First-principles data

At the r2SCAN+rVV10 level, the reaction Hf-O + H2O → Hf-OH + H-O of one molecule with one Hf-O bond in amorphous HfAl2O5 (at one 2.23 Å bond picked as typical, with the attacked Hf bonded to 5 O, and the leaving O to 1 Al and 2 Hf at angles of 100° and 140° to the bond, in the product) (remark: a learned potential made the glass; other bonds change too; the molecule falls apart with no barrier) shows a Bader charge of the attacked Hf of 2.60 e, a Bader charge of the leaving O of -1.46 e, a Bader charge of the molecule's O of -1.33 e and a Bader charge of the transferred H of 0.66 e. According to rev-vdW-DF2//r2SCAN+rVV10, the reaction HfCp(NMe2)3 → C11H22HfN3* + H* (by C-H scission; HfCp(NMe2)3 = (cyclopentadienyl)tris(dimethylamido)hafnium) at a full inhibitor layer of trichloro(propyl)silane (bound by Si(nPr)Cl3 → SiC3H7* + 3 Cl*; 1.3 per nm²), less one molecule per cell, on clean W(110) surface (1.48 nm² cell) (remark: not checked against measurements; the inhibitors move aside, over an unknown barrier) has a reaction energy (from the separated reactants to the adsorbed products) of -3.65 eV. At the r²SCAN level, fcc Ir(100) under a thin melt-quenched TiN layer (layer of 44 atoms per nm², mean of 2 samples, 118 Å² surface cell) (remark: not checked against measurements; a learned potential made the layer; so thin a layer can crystallize, which makes the result depend on the cell) shows a fraction of reflected electrons that keep their in-plane wavevector of 0.45 and a fraction of electrons reflected into another band of 0.38. At the a collision-limit estimate on ωB97M-V//PBE0-D3(BJ) level, the gas-phase reaction CoCp(C2H4)2 → Co(C2H4)2 + Cp (remark: not checked against measurements; unsure, as CCSD(T) disagrees; spin-contaminated) shows a log10 of an upper bound on the high-pressure rate constant in s⁻¹ (200 °C) of -9.4, a log10 of an upper bound on the high-pressure rate constant in s⁻¹ (300 °C) of -4.2 and a log10 of an upper bound on the high-pressure rate constant in s⁻¹ (400 °C) of -0.5. According to r2SCAN+rVV10, C2H4 on mono-Cl-terminated Si(100)-(2×1), both dimer atoms carrying one Cl each (coverage 0.85 per nm², intact) (remark: at best metastable, as a reacted form is lower in r2SCAN+rVV10) has a shortest nonbonded distance from adsorbate H to surface Cl of 3.04 Å, a largest change in C-H bond length on adsorption of -0.001 Å and a largest change in C-C bond length on adsorption of 0.000 Å. At the one-shot HSE06 on r2SCAN+rVV10 orbitals and geometries level, a free-standing (001) film of 3 cation layers cut from polar orthorhombic (Pca21) HfO2 (polar axis c, with 1 × (F⁻ added on the positive face and O replaced by F on the negative face) per 26 Å² cell) (remark: this method missed its lab check; the k-mesh can miss a band edge) shows an ionisation energy (from the bulk band edge, polarization's positive face) of 7.67 eV and an ionisation energy (from the bulk band edge, polarization's negative face) of 9.03 eV. At the LAK on r2SCAN geometries level, an O atom (bonded to 3 Ga; to 3 Ga and 1 Zn without the defect; 3.75 Å from the defect) at interstitial H (charge -1; as H on metal; nearest metals In at 1.9 Å, In at 1.9 Å, Ga at 3.2 Å, Ga at 3.2 Å and Zn at 3.3 Å) in a-InGaZnO4 at a low density of 4.75 g/cm³ (remark: such values missed their lab check; a learned potential made the glass; usually not the lowest form at this charge; includes a lasting rearrangement of the glass) shows a quadrupole coupling C_Q of ¹⁷O of 4.98 MHz. At the detailed balance with unit sticking on r2SCAN+rVV10//rev-vdW-DF2 level, Al(dmap)(CH3)2 adsorbed on Cu(111) (dmap: 1-dimethylamino-2-propoxide) (remark: the same calculation in rev-vdW-DF2 missed its lab check on binding energies) shows a log10 of the desorption rate constant in s⁻¹ (200 °C) of 5.2, a log10 of the desorption rate constant in s⁻¹ (300 °C) of 7.3 and a log10 of the desorption rate constant in s⁻¹ (400 °C) of 8.8. At the r2SCAN + Kubo-Greenwood on PBEsol geometries level, randomly placed Si atoms on Ni sites in Ni2Si [Pnma] (3.1 per 100 lattice sites, or 5% of the Ni sites, atoms at rest, averaged over directions) (remark: not checked against measurements) shows a residual resistivity of 43.2 μΩ cm and a residual resistivity per defect concentration of 14 μΩ cm per % of sites. At the RPBE on rescaled r2SCAN geometries level, a self-supporting film (orientation (0001), thickness 1.49 nm) of ruthenium metal [P6_3/mmc] (7 atomic layers, 300 K, current along [11-20]) (remark: not checked against measurements) shows a ballistic conductance per width (Fermi level shifted by -0.2 eV) of 28.7 G₀/nm, a ballistic conductance per width (Fermi level shifted by -0.1 eV) of 31.0 G₀/nm, a ballistic conductance per width (Fermi level shifted by +0.1 eV) of 29.2 G₀/nm and a ballistic conductance per width (Fermi level shifted by +0.2 eV) of 29.7 G₀/nm. At the r²SCAN level, an O atom (bonded to 4 In; 3.67 Å from the defect) at an O vacancy holding two H (charge 0; as two H on metals; the missing O was bonded to 4 In; nearest metals In at 2.1 Å, In at 2.2 Å, In at 2.3 Å, In at 2.3 Å and In at 3.4 Å) in amorphous oxide with a metal composition of In:Ga:Zn = 10:1:1 (remark: not checked against measurements; a learned potential made the glass; with the core hole its sign may differ) shows an initial-state O 1s binding-energy shift (relative to its element's mean in the defect-free film) of -0.26 eV and an initial-state O 1s binding-energy shift (relative to the same atom without the defect) of -0.22 eV. According to ωB97M-V//ωB97X-D3(BJ), the gas-phase dissociative ionization e⁻ + Cu(OiPr) → Cu⁺ + OiPr + 2 e⁻ (remark: not checked against measurements) has a thermochemical threshold energy at 0 K of 10.33 eV. At the TASK level, face-centered cubic metallic rhodium (remark: not checked against measurements) shows a product ρλ of resistivity and mean free path (constant mean free path) of 3.18 ×10⁻¹⁶ Ω m². At the DD-RSH-CAM level, a substitutional hafnium impurity at the tungsten site in 2H-tungsten diselenide shows a lowest stable charge of -2 e. At the HSE level, substitutional Cr on the B site (Cr_B) in freestanding monolayer h-BN (remark: depends on the cell's size; a hybrid suits the metal reservoir poorly; a lower bound, as the guest's own compounds aren't counted; not checked against measurements) shows a formation energy when neutral (B-rich, with Cr from bcc Cr) of 4.58 eV and a formation energy when neutral (N-rich, with Cr from bcc Cr) of 1.91 eV. According to LDA, perovskite SrTiO3 with 1 Zn for Ti and 2 Ta for Ti in 4 formula units (lowest arrangement found, stress-free, space group P-1, pseudocubic axes a ≤ b ≤ c, single domain at 0 K and fixed strain) (remark: the same calculation in r2SCAN+rVV10 missed its lab check; functionals disagree over twofold along one direction; functionals disagree on whether it's polar; omits the quantum motion that keeps real SrTiO3 non-polar) has a mean static permittivity of 148, a static permittivity along a of 122, a static permittivity along b of 187 and a static permittivity along c of 135. According to HSE06-D3//r2SCAN+rVV10, HCOOH(ads) on a-SiO2, Si-CH3 site density 4.1 /nm² (coverage 0.69 per nm², intact) (remark: not checked against measurements; one small patch, and a learned potential made the glass; at best metastable, as a reacted form is lower in r2SCAN+rVV10) has an adsorption energy (negative if bound) of -0.54 eV. According to r2SCAN-D4/SMD//B3LYP-D4 with 12 explicit outer waters, [Ni(H2O)6]²⁺ + C3H6NO3⁻ = [Ni(C3H6NO3)(H2O)4]⁺ + 2 H2O (aqueous) (ligand, in any protonation state: L-serinate) (remark: the same calculation in ωB97M-V/SMD missed its lab check; the method's mean absolute error on like measurements is 1.9 log units) has a log10 of the binding constant at 25 °C of 11.5. At the r2SCAN+rVV10 level, W adatom on a free-standing 1H-WS2 monolayer with a V_S2 column vacancy (top and bottom S of the same column missing) (remark: not checked against measurements) shows a barrier to pass through the sheet from where it lands of 3.18 eV. At the r2SCAN+rVV10 on rescaled r2SCAN geometries level, boron at an interstitial site in nickel monoaluminide [Pm-3m] (most stable site, B next to 2 Ni and 4 Al, B taken from α-rhombohedral B) (remark: not checked against measurements) shows a solution energy (without zero-point energy) of 2.97 eV. According to ωB97X-D3(BJ), gaseous Ti(O)H2⁺ (doublet, rearranged, cation of: dihydridooxotitanium) has a Hirshfeld charge on the Ti atom of 1.12 e, a Hirshfeld charge on the O atom of -0.28 e, a least positive Hirshfeld charge on one H atom of -0.10 e, a most positive Hirshfeld charge on one H atom of 0.26 e, a Hirshfeld spin population on the Ti atom of 1.02 and a Hirshfeld spin population on the O atom of -0.02. According to HSE, an oxygen–zirconium divacancy in HZO [Pc] (polar orthorhombic phase, Hf and Zr in alternate (001) planes, charge -1, spin 1/2, on the O site with 1 Hf and 2 Zr at a mean 2.11 Å, about C1 symmetry, nucleus: Hf with 7 O at 2.09 to 2.23 Å, 2.09 Å from the atom with the most spin) (remark: this charge is never the stable one; the isotropic part lacks core polarization) has an isotropic ¹⁷⁷Hf hyperfine coupling a of -17.3 MHz and an axial ¹⁷⁷Hf hyperfine coupling b (A∥ = a + 2b) of -0.87 MHz. At the RPBE//rev-vdW-DF2 level, H atom transfer from adsorbed CH3CH2CH2 to the Si-terminated (112) surface of tetragonal WSi2, leaving CH3CHCH2* (remark: not checked against measurements) shows a reaction energy (each species adsorbed separately) of 0.34 eV. At the DD-r2SCAN level, a substitutional lithium impurity at the magnesium site in periclase (magnesia) (in its lowest form at each charge) (remark: not checked against measurements) shows a relaxation volume (charge +1, Fermi level at the valence band top) of 2.7 Å³ and a relaxation volume (charge +1, Fermi level at the conduction band bottom) of 13.1 Å³. According to r2SCAN+rVV10, the reaction Zr(CH3)* + F* + Al(CH3)3(g) → Zr(CH3)2* + AlF(CH3)2(g) at a top Zr atom (originally bonded to 6 F) on β-ZrF4 (-111) facet (1.80 nm² cell) (remark: not checked against measurements) has a reaction energy of the ligand's uptake of 0.77 eV. At the B3LYP-D4/C-PCM level, the second transition state in the aqueous cleavage of the Si-N bond of Si(NH2)2(OH)-NHSiH3 (a cluster model of silicon nitride) by two HF (3 further explicit waters, etchant at 1 mol/L, its parts already together, associative path; at this point: 3 H transfers) shows a Si-N distance (bond to the leaving group) of 1.732 Å and a magnitude of the imaginary frequency of 720 cm-1. At the DD-RSH-CAM level, tantalum at an interstitial site in 2H-tungsten disulphide shows a distance from the Ta atom to its nearest neighbour, S (charge +2) of 2.49 Å, a distance from the Ta atom to its nearest neighbour, S (charge 0) of 2.30 Å and a distance from the Ta atom to its nearest neighbour, S (charge -1) of 2.29 Å. According to B2GP-PLYP-D3(BJ)//ωB97X-D3(BJ), the gas-phase dissociative ionization e⁻ + Se(OH)(OMe) → Se(OMe)⁺ + OH + 2 e⁻ (remark: not checked against measurements) has a thermochemical threshold energy at 0 K of 11.45 eV. According to r2SCAN+rVV10 with HSE06 band edges + a hydrogenic model with r2SCAN's band mass, a substitutional phosphorus impurity at the sulfur site in rhombohedral molybdenum(IV) sulfide (on the 3a site with 3 Mo neighbours at a mean 2.40 Å) (remark: this method missed its lab check) has a transition level above valence band (0/-1) of 0.08 eV and a transition level below conduction band (0/-1) of 1.34 eV. According to r²SCAN, an O atom (neighbours Ga at 1.82 Å (which has 3 O), Zn at 1.98 Å (4 O), In at 2.11 Å (5 O); 3.37 Å from the defect) at an O vacancy (charge +1; the missing O was bonded to 1 In, 1 Ga and 1 Zn; nearest metals Ga at 1.9 Å, Zn at 2.3 Å, In at 2.6 Å, Zn at 3.0 Å and In at 3.5 Å) in amorphous oxide with a metal composition of In:Ga:Zn = 4:2:3 (remark: a learned potential made the glass; it may ionize in a larger cell; this form is never the stable one in HSE06) has a net s spin on the atom (in its PAW sphere) of 0.005 electrons and a net p spin on the atom (in its PAW sphere) of 0.055 electrons. At the r2SCAN+rVV10//rev-vdW-DF2 level, an adlayer of atomic Zn on Ir(111) (1.03 nm² cell) (remark: not checked against measurements) shows a mean adsorption energy per adsorbate (negative if bound) (1.0 per nm²) of -2.25 eV, a mean adsorption energy per adsorbate (negative if bound) (15.5 per nm²) of -2.58 eV and a mean adsorption energy per adsorbate (negative if bound) (18.4 per nm²) of -2.27 eV. At the optB88-vdW//rev-vdW-DF2 level, the reaction TiCpCl3* + Al* → TiCpCl2* + AlCl* on Al-terminated Al3Ti(110) (remark: this method puts whole depositions too far uphill) shows a reaction energy (each species adsorbed separately) of -1.03 eV.